PET-MAD-S 1.6 (machine-learned potential) predicts that monoclinic PtMo<sub>3</sub>Se<sub>2</sub>S<sub>2</sub>Te<sub>4</sub> (#8) has an E<sub>form</sub> of -0.53 eV atom⁻¹.